Calculated properties

With DFT-PBEsol, we obtain for baddeleyite-type TiO2 with 3 Zr for Ti in 8 formula units (one quasi-random cell, stress-free) (remark: not checked against measurements; these methods wrongly put other TiO2 phases below rutile; the baddeleyite-type cell's phonons weren't tested) a relative energy (rutile = 0) of -53.0 meV per formula unit. Calculations on tBuOH adsorbed on amorphous Al2O3 with 7.2 OH per nm² (coverage 0.90 per nm², intact) with r2SCAN+rVV10 (remark: one small patch, and a learned potential made the glass; the surface is metastable, as it has a lower form) yield a net charge of the adsorbed species by Bader partitioning of 0.01 e and a VL shift upon adsorption of -0.88 eV.